Crystal  Symmetry  System  Theory  Remark  Vacancy–solute binding energy, positive for attraction [eV]
Mo3Si  Pm-3n  Os migration by the vacancy mechanism, on Mo's site, paired with a vacancy of Mo  PBEsol on r2SCAN geometries  not checked against measurements  0.47